Formula & Case & Method & Remark & Result \\
\hline
shorted capacitor of monoclinic (P21/c) ZrO2 (001) between RuAl(110) electrodes & 8 cation planes thick, clamped to the polar phase's lattice, twofold axis a along the polar phase's long axis, CsCl-type RuAl strained to fit the film, abrupt single-domain model, at the narrower of its two interfaces & r2SCAN+rVV10 & not checked against measurements & out-of-plane separation Δz between the film's outermost cations and the electrode's terminating plane 2.59 Å; Δz$_{buckling}$ (first electrode layer) 0.65 Å; net Bader charge on the half of the electrode adjacent to the interface 2.25 e/nm²; mean Bader charge q$_{Bader}$ of the film's outermost O -1.38 e; max. height of film O above the film's terminating cation layer 1.18 Å \\
Ge(110), with one F on each top Ge atom & etch step (*Ge)(*GeF)2GeF + H2O(g) → (*Ge)(*GeF)2Ge(OH) + HF(g) (H2O replacing F), 1.36 nm² cell & r2SCAN+rVV10 & this method missed its lab check on barriers & barrier height ΔE‡ above the adsorbed pre-reaction complex 0.38 eV; saddle-point energy relative to the separated-reactant asymptote -0.25 eV; back-reaction barrier from an intermediate 0.15 eV; ΔE$_{overall}$ (maximum of later-state minus earlier-state energy, incl. desorption) 0.65 eV \\
polar o-ZrO$_{2}$ with 12.5% of the cations replaced by Ga and 3.12% of the O sites left vacant as compensation & (111) epitaxial film, 0% biaxial strain, alloy modeled by one Zr$_{28}$Ga$_{4}$O$_{62}$ SQS & DFT (LDA) & not checked against measurements; the polar phase is strongly distorted & orientationally averaged static dielectric constant, clamped cell 36.4; out-of-plane static dielectric constant at fixed strain 41.1; average high-frequency dielectric constant ε$_{∞}$ 5.29; low-frequency dielectric constant along [100], the long axis, at constant strain 21.3; constant-strain static dielectric constant, b-axis component 30.9; ε$_{cc}$(0) at fixed strain, c being the polar axis 57.1 \\
zincblende gallium(III) phosphide & Li$_{\mathrm{Ga}}$ defect, charge -1, spin 1/2, about C3v symmetry, nucleus: Ga with 4 P at 2.31 to 2.38 Å, 4.6 Å from the atom with the most spin, mean of 6 alike & PBEsol on HSE06 geometries & - & Voronoi atomic spin population ρ 0.001 electrons \\
Mn at the Rh(111)/N-terminated wurtzite AlN(000-1) coincidence interface & area per solute 0.75 nm², supercell with 4:3 surface cells, rotation angle 30°, in-plane strains in AlN of -0.1% and -0.1% & DFT (r2SCAN) & not checked against measurements; an idealized interface, with no sites tried inside the AlN & solute free-surface segregation energy, Rh fracture surface vs bulk Rh substitutional site (negative if favourable) -0.30 eV \\
m-hafnia & (Si$_{\mathrm{Hf}}$ + Ti$_{\mathrm{Hf}}$) complex, charge -1, spin 1/2, about C1 symmetry, nucleus: Ti with 7 O at 2.01 to 2.33 Å and 1 Si at 2.83 Å, part of the defect and with the most spin & PBEsol on HSE06 geometries & transition-metal guests' couplings missed their lab check; much of the isotropic part may be the PAW potential's error; the orbital term is left out, and may be large & isotropic hyperfine parameter a for ⁴⁷Ti 33.8 MHz \\
amorphous SiO$_{2}$ slab bearing 4.1 OH per square nanometer of surface & band of the antisymmetric C-H stretch of CH3 bonded to N (the 2nd highest in wavenumber of 3 such; 2 modes per cell) at the reacting site before the step O-H* + (O)2Hf(NEtMe)2* → (O)3Hf(NEtMe)* + HNEtMe (earlier: Hf(NEtMe)4 binds at O-H and loses NEtMe as HNEtMe, then the grafted group loses NEtMe as HNEtMe to another O-H), 1.5 nm² supercell & r2SCAN+rVV10 & one small patch, and a learned potential made the glass & ⟨d⟩ of the stretching bonds 1.097 Å; longitudinal Cartesian force constant between the bonded atoms 28.6 eV/Å² \\
Si diffusion in fcc Rh along the Σ3 (111) symmetric tilt grain boundary with tilt axis [1-10] & - & DFT-PBEsol & the same calculation in r2SCAN missed its lab check & ΔE$_{sub}$ of Si relative to the most stable Si state there 0.00 eV; ΔE(Si_Rh–V_Rh) vs. the lowest-energy Si configuration there 1.74 eV \\